Computed values

Crystal  Symmetry  Case  Functional  Remark  Result
Rh4CoAl5  P4/mmm  (101) slab, film thickness 11.6 Å  DFT (r2SCAN)  -  surface energy per unit area 2.8 J/m2
CaRuSn  -  (100) film, about 9 Å thick (on the ordered crystal's own axes), with Sr for the outermost Ca  hybrid DFT (HSE06)  -  workfunction 3.1 eV
Ta5NbIn2  I4/mmm  -  DFT-PBEsol  -  D(E) averaged from about 0.4 eV below to about 0.4 eV above EF 0.577 states/eV per atom; Voigt–Reuss–Hill shear modulus 78.30 GPa; Young's modulus (Voigt–Reuss–Hill average) 203.1 GPa; highest phonon frequency at q = 0 for the cell used in the calculation 227.9 cm-1; ΔE_mix vs. P4/mmm Ta3In and P4/mmm Nb3In 5.836 meV/atom; Poisson's ratio νH in the Hill approximation 0.297
NaCr5Se8  C2/m  neutral vacancy on the Se sublattice (site 4 of 4), 28 atoms per supercell  DFT (LDA)  -  total spin magnetic moment of the cell 32 μ_B; largest local magnetic moment (spin contribution) 3.870 μ_B
W2Mo5C7  P-6m2  substitutional Si on the C site (site 2 of 4), dopant: Si, 14.3%  DFT (r2SCAN)  -  lattice parameter along the a axis 2.925 Å; cell length c 20.71 Å; avg. dopant–NN distance (6 neighbors) 2.542 Å; ΔV_atom/V_atom 5.797 %
BaLaNO  R3m  (11-20) slab, film thickness 9.4 Å  vdW-DF  -  conduction band minimum below the vacuum level 0.5 eV
MgSc2Sn2  P4/mbm  (100) slab, film thickness 11.1 Å  DFT (LDA)  -  D(E) averaged from about 0.2 eV below to about 0.2 eV above EF 0.630 states/eV per atom
Ba2CaBiO6  R-3  (11-20) slab, film thickness 6.1 Å  DFT-PBEsol  -  surface energy per unit area 0.8 J/m2
Ru2Ni  Cmcm  -  DFT-PBEsol  -  bulk modulus K 312 GPa
H2MnOCl2  Pnma  (100) slab, film thickness 8.9 Å  PBEsol+U  doubtful: it includes the strain energy of another functional's geometry  surface energy per unit area 0.3 J/m2
PbSnS2  C2/m  -  hybrid DFT (HSE06)  -  computed minimum direct band gap 0.191 eV
RbAuS2  P4/mbm  (101) slab, film thickness 14.5 Å  hybrid DFT (HSE06)  -  conduction band minimum below the vacuum level 2.9 eV
Pt3Cu  R-3m  -  DFT (r2SCAN)  -  lattice parameter along the a axis 2.738 Å; cell length c 26.75 Å; mass density 18.61 g/cm3; average nearest-neighbor distance 2.651 Å; shortest nearest-neighbor distance 2.622 Å
IrRh2Co3Ni2  C2/m  -  DFT-PBEsol  -  magnetic moment per atom 0.8 Bohr magnetons per atom
CaSc2Pt3  P4/mmm  substitutional Co on the Pt site (14-fold site), 1/12 substitution  WC  -  D(E) averaged from about 0.4 eV below to about 0.4 eV above EF 0.531 states/eV per atom
KHS  Cmcm  substitutional As on the S site, 1/8 substitution  DFT (r2SCAN)  -  total spin magnetic moment of the cell 1 μ_B; largest local magnetic moment (spin contribution) 0.379 μ_B